LAK on r²SCAN geometries predicts that a Zn atom (bonded to 5 O at 2.01 to 2.11 Å) in Ga-Zn-O in the amorphous phase (Ga:Zn at. ratio 1:5) (pristine, quenched model 3) (remark: such values missed their lab check; a learned potential made the glass) has a C_Q(⁶⁷Zn) of 14.1 MHz.